First-principles data

compound, space group, system, method, remark, result
orthorhombic perovskite AlErO₃, -, -, HSE06, 4f moments left out, net magnetic moment μ 0.00 μB/atom
praseodymium ruthenium germanide PrRuGe, "P4/nmm, #129", -, r2SCAN, -, mass density 8.09 g/cm3; energy above the convex hull of competing phases -33 meV/atom; DOS(EF) 0.73 per eV per atom
rubidium lithium molybdenum oxide RbLiMoO₄, "P6₃, #173", (112̄0) surface plane, r2SCAN, -, surface energy 0.34 J/m2
N₇Si₄SrY, "P6₃mc, #186", -, r2SCAN, -, ΔHf -1.47 eV atom⁻¹